zirconium cobalt germanide (ZrCo₂Ge₂) (space group I4/mmm, tetragonal) / DFT (r2SCAN) / shear modulus: 83 GPa / Young's modulus: 210 GPa
K3Gd3O5NH (space group C2/m) / hybrid DFT (HSE06) / volume: 15.9 Å³ per atom